Computed values

Task: estimate the r2SCAN result for wurtzite MgS.
Answer: hydrostatic piezoelectric coefficient d$_{h}$ 1.3 pC/N, minimum principal piezoelectric strain coefficient for a field along the polar axis -5.7 pC/N, maximum shear-mode piezoelectric charge coefficient 16.2 pC/N and maximum thickness-shear electromechanical coupling coefficient k² 9.5 %

Q: What does r2SCAN give for orthorhombic MgSiN$_{2}$ [Pna2$_{1}$]?
A: The hydrostatic piezoelectric coefficient d$_{h}$ is 0.1 pC/N, the minimum principal piezoelectric strain coefficient for a field along the polar axis is 0.0 pC/N, the maximum shear-mode piezoelectric charge coefficient is 0.8 pC/N, the maximum thickness-shear electromechanical coupling coefficient k² is 0.1 % and the piezoelectric sensing figure of merit of a clamped film is 1.2 GV/m.

Task: estimate the r2SCAN result for triclinic Na$_{2}$CaMg$_{3}$Al$_{2}$S$_{8}$ [P1].
Answer: hydrostatic piezoelectric coefficient d$_{h}$ 8.7 pC/N, maximum shear-mode piezoelectric charge coefficient 45.7 pC/N and maximum thickness-shear electromechanical coupling coefficient k² 27.7 %

Q: What does r2SCAN give for Zn2SiO4 [I-42m]?
A: The hydrostatic piezoelectric coefficient d$_{h}$ is 0.0 pC/N, the maximum shear-mode piezoelectric charge coefficient is 11.9 pC/N and the maximum thickness-shear electromechanical coupling coefficient k² is 7.4 %.

Task: estimate the r2SCAN result for tetragonal Hf$_{2}$TiGeO$_{8}$ [I$\bar{4}$].
Answer: hydrostatic piezoelectric coefficient d$_{h}$ 0.0 pC/N, maximum shear-mode piezoelectric charge coefficient 32.4 pC/N and maximum thickness-shear electromechanical coupling coefficient k² 16.4 %

Task: estimate the r2SCAN result for monoclinic ScAl$_{7}$N$_{8}$ [Pm].
Answer: hydrostatic piezoelectric coefficient d$_{h}$ 0.4 pC/N, maximum shear-mode piezoelectric charge coefficient 4.7 pC/N, maximum thickness-shear electromechanical coupling coefficient k² 3.5 % and piezoelectric sensing figure of merit of a clamped film 8.6 GV/m

Task: estimate the r2SCAN result for monoclinic SiO$_{2}$ [Pm].
Answer: hydrostatic piezoelectric coefficient d$_{h}$ 0.9 pC/N, maximum shear-mode piezoelectric charge coefficient 4.2 pC/N and maximum thickness-shear electromechanical coupling coefficient k² 1.1 %

Task: estimate the r2SCAN result for Na5LiAl2F12 [R3].
Answer: hydrostatic piezoelectric coefficient d$_{h}$ 13.4 pC/N, minimum principal piezoelectric strain coefficient for a field along the polar axis -6.5 pC/N, maximum shear-mode piezoelectric charge coefficient 25.6 pC/N and maximum thickness-shear electromechanical coupling coefficient k² 14.2 %

Task: estimate the r2SCAN result for rhombohedral BaTiO3 [R3m].
Answer: hydrostatic piezoelectric coefficient d$_{h}$ 23.5 pC/N, minimum principal piezoelectric strain coefficient for a field along the polar axis 5.3 pC/N, maximum shear-mode piezoelectric charge coefficient 330.0 pC/N and maximum thickness-shear electromechanical coupling coefficient k² 78.5 %

Task: estimate the r2SCAN result for monoclinic MgGaSiN$_{3}$ [Cc].
Answer: hydrostatic piezoelectric coefficient d$_{h}$ 1.0 pC/N, maximum shear-mode piezoelectric charge coefficient 7.6 pC/N and maximum thickness-shear electromechanical coupling coefficient k² 7.4 %

Task: estimate the r2SCAN result for orthorhombic SrMgCd$_{2}$O$_{4}$ [Pmn2$_{1}$].
Answer: hydrostatic piezoelectric coefficient d$_{h}$ 9.0 pC/N, minimum principal piezoelectric strain coefficient for a field along the polar axis -28.6 pC/N, maximum shear-mode piezoelectric charge coefficient 63.6 pC/N and maximum thickness-shear electromechanical coupling coefficient k² 43.6 %

Task: estimate the r2SCAN result for rhombohedral Ti$_{3}$NbB$_{3}$O$_{13}$ [R3].
Answer: hydrostatic piezoelectric coefficient d$_{h}$ 6.4 pC/N, minimum principal piezoelectric strain coefficient for a field along the polar axis 0.5 pC/N, maximum shear-mode piezoelectric charge coefficient 4.0 pC/N and maximum thickness-shear electromechanical coupling coefficient k² 0.6 %